* CsAgCl2 (space group P4/nmm), holes: HSE06 with spin–orbit coupling 600 K Seebeck coefficient when doped to 1e+18 carriers per cubic centimeter 729 μV/K, 600 K Seebeck coefficient when doped to 1e+19 carriers per cubic centimeter 531 μV/K, 600 K Seebeck coefficient when doped to 1e+20 carriers per cubic centimeter 332 μV/K, 600 K Seebeck coefficient when doped to 1e+21 carriers per cubic centimeter 136 μV/K
* CaSb2F12 (space group P-1), holes: r²SCAN with spin–orbit coupling (remark: The holes are so heavy that they may hop rather than move in bands, which the calculation assumes) 600 K Seebeck coefficient when doped to 1e+18 carriers per cubic centimeter 926 μV/K, 600 K Seebeck coefficient when doped to 1e+19 carriers per cubic centimeter 728 μV/K, 600 K Seebeck coefficient when doped to 1e+20 carriers per cubic centimeter 530 μV/K, 600 K Seebeck coefficient when doped to 1e+21 carriers per cubic centimeter 331 μV/K
* CaPdBN (space group P4/nmm), hole carriers: HSE06 with spin–orbit coupling 600 K Seebeck coefficient when doped to 1e+18 carriers per cubic centimeter -26 μV/K, 600 K Seebeck coefficient when doped to 1e+19 carriers per cubic centimeter -14 μV/K, 600 K Seebeck coefficient when doped to 1e+20 carriers per cubic centimeter 87 μV/K, 600 K Seebeck coefficient when doped to 1e+21 carriers per cubic centimeter 78 μV/K
* AgC<sub>3</sub>N<sub>2</sub>H<sub>6</sub>S (space group P-1), electron carriers: HSE06 with spin–orbit coupling 600 K Seebeck coefficient when doped to 1e+18 carriers per cubic centimeter -620 μV/K, 600 K Seebeck coefficient when doped to 1e+19 carriers per cubic centimeter -423 μV/K, 600 K Seebeck coefficient when doped to 1e+20 carriers per cubic centimeter -230 μV/K, 600 K Seebeck coefficient when doped to 1e+21 carriers per cubic centimeter -69 μV/K
* CdGeO3 ilmenite (space group R-3), electrons: r²SCAN with spin–orbit coupling 600 K Seebeck coefficient when doped to 1e+18 carriers per cubic centimeter -395 μV/K, 600 K Seebeck coefficient when doped to 1e+19 carriers per cubic centimeter -205 μV/K, 600 K Seebeck coefficient when doped to 1e+20 carriers per cubic centimeter -66 μV/K
* Bi<sub>2</sub>S<sub>3</sub> (space group R-3c), hole carriers: r²SCAN with spin–orbit coupling (remark: The undoped crystal's own electrons and holes change the coefficient by 10 μV/K or more up to 10¹⁸ per cm³ at 600 K and up to 10¹⁹ at 900 K, and the second set's often at heavier doping and lower temperature too. Those values hang on the gap, and on giving electrons and holes the same relaxation time. r2SCAN usually makes a gap too narrow. HSE06 gives these bands a gap of 0.86 eV) 600 K Seebeck coefficient when doped to 1e+18 carriers per cubic centimeter 486 μV/K, 600 K Seebeck coefficient when doped to 1e+19 carriers per cubic centimeter 304 μV/K, 600 K Seebeck coefficient when doped to 1e+20 carriers per cubic centimeter 123 μV/K, 600 K Seebeck coefficient when doped to 1e+21 carriers per cubic centimeter 46 μV/K
* V<sub>2</sub>O<sub>5</sub> (space group Cmcm), electron carriers: r²SCAN with spin–orbit coupling 600 K Seebeck coefficient when doped to 1e+18 carriers per cubic centimeter -759 μV/K, 600 K Seebeck coefficient when doped to 1e+19 carriers per cubic centimeter -561 μV/K, 600 K Seebeck coefficient when doped to 1e+20 carriers per cubic centimeter -363 μV/K, 600 K Seebeck coefficient when doped to 1e+21 carriers per cubic centimeter -168 μV/K